First-principles data

Q: What does r²SCAN give for a Ga atom (bonded to 4 O; 3.01 Å from the defect) at interstitial H (charge -1; as a hydroxyl; nearest metals Zn at 2.5 Å, Ga at 2.6 Å, In at 2.7 Å, Zn at 2.8 Å and Ga at 3.0 Å) in low-density amorphous InGaZnO4 (5.53 g/cm³) (remark: not checked against measurements; a learned potential made the glass; the structure isn't a minimum in HSE06; metals trap two of the electrons, and in HSE06 such forms are almost never as stable as charge +1; includes a lasting rearrangement of the glass; without the cell's charged background, about 0.2 eV higher per unit of positive charge; with the core hole its sign may differ)?
A: The initial-state Ga 1s binding-energy shift (relative to its element's mean in the defect-free film) is 0.53 eV and the initial-state Ga 1s binding-energy shift (relative to the same atom without the defect) is 0.21 eV.